Calculated properties

r2SCAN gives TlCuGa2Te4 in I-42m a density of 5.808 g/cm³, a mean distance to the nearest neighbour of 2.690 Å, a lattice constant a of 6.393 Å, a lattice constant c of 12.84 Å and a mean distance from the Tl site to its 4 nearest neighbours of 3.129 Å.
r2SCAN gives MoMn3Se4 in P-43m (remark: doubtful) a density of 4.893 g/cm³, a mean distance to the nearest neighbour of 2.516 Å, a lattice constant a of 5.806 Å and a mean distance from the Se site to its 4 nearest neighbours of 2.517 Å.
r2SCAN predicts that WTa3B4 in P-1 has a density of 14.52 g/cm³, a mean distance to the nearest neighbour of 2.123 Å, a lattice constant a of 5.569 Å, a lattice constant b of 5.572 Å and a lattice constant c of 6.515 Å.
r2SCAN gives Mn5Te4 in I4/m (AFM stacking of FM (001) layers) a density of 6.040 g/cm³ and a mean distance to the nearest neighbour of 2.814 Å.
r2SCAN gives Na3LaSe3 in R-3 a density of 3.651 g/cm³, a mean distance to the nearest neighbour of 2.851 Å, a lattice constant a of 8.089 Å, a lattice constant c of 21.42 Å and a mean distance from the Se site to its 6 nearest neighbours of 2.945 Å.
PBEsol predicts that NiAg in Pmma (spins alternating (100) planes) has a density of 10.24 g/cm³ and a mean distance to the nearest neighbour of 2.597 Å.
r2SCAN gives WHf6Si in Pm-3 a density of 13.40 g/cm³, a mean distance to the nearest neighbour of 2.773 Å, a lattice constant a of 5.417 Å and a mean distance from the Hf site to its 14 nearest neighbours of 3.148 Å.
PBEsol predicts that CuAuPS4 in I-4 has a density of 4.812 g/cm³, a mean distance to the nearest neighbour of 2.147 Å, a lattice constant a of 5.784 Å, a lattice constant c of 8.657 Å and a mean distance from the Au site to its 4 nearest neighbours of 2.454 Å.